With r²SCAN, we obtain for MgLiSbO4 (I-42d) a modulus of rigidity (G) of 59 GPa and a Young's modulus of 152 GPa.
Calculations on Rb2NaLiCa4I12 (P21/c) with r2SCAN+rVV10 yield a modulus of rigidity (G) of 8 GPa and a Young's modulus of 20 GPa.
Calculations on Nb4Mg3O12F2 (C2/c) with r²SCAN yield a modulus of rigidity (G) of 69 GPa and a Young's modulus of 177 GPa.
Calculations on tin germanide (Sn3Ge20) (Pm-3n) with r2SCAN+rVV10 yield a modulus of rigidity (G) of 38 GPa and a Young's modulus of 95 GPa.
Calculations on scandium zirconium tantalum carbide (Sc4Zr3Ta4C8) (C2/m) with r²SCAN yield a modulus of rigidity (G) of 104 GPa and a Young's modulus of 252 GPa.
With r²SCAN, we obtain for barium thorium magnesium phosphide (BaTh10MgP12) (P63/mmc) a modulus of rigidity (G) of 48 GPa and a Young's modulus of 125 GPa.
With r²SCAN, we obtain for gallium niobium oxide (GaNbO4) (C2/m) a modulus of rigidity (G) of 67 GPa and a Young's modulus of 180 GPa.
Calculations on GaNb5O12 (Cmmm) with r²SCAN yield a modulus of rigidity (G) of 101 GPa and a Young's modulus of 265 GPa.
Calculations on Sn6GaCa7KTe7O42 (P1) with r2SCAN+rVV10 yield a modulus of rigidity (G) of 48 GPa and a Young's modulus of 126 GPa.
Calculations on In2CdGeP4 (I-42m) with r2SCAN+rVV10 yield a modulus of rigidity (G) of 36 GPa and a Young's modulus of 93 GPa.
Calculations on barium lead oxide (Ba2PbO3) (P213) with r²SCAN yield a modulus of rigidity (G) of 14 GPa and a Young's modulus of 37 GPa.
With r2SCAN+U, we obtain for Fe2RhO6B (Pm) a modulus of rigidity (G) of 70 GPa and a Young's modulus of 187 GPa.
Calculations on rhombohedral BiAlO3 (R3c) with PBEsol yield a modulus of rigidity (G) of 79 GPa and a Young's modulus of 200 GPa.
Calculations on yttrium aluminum nitride (Y4AlN3) (P63/mmc) with r²SCAN yield a modulus of rigidity (G) of 83 GPa and a Young's modulus of 202 GPa.
With PBEsol, we obtain for yttrium bismuth oxide (Y3BiO3) (C2/m) a modulus of rigidity (G) of 47 GPa and a Young's modulus of 122 GPa.
Calculations on manganese tungsten nitride (Mn2W3N5) (P-6m2) with r²SCAN yield a modulus of rigidity (G) of 128 GPa and a Young's modulus of 332 GPa.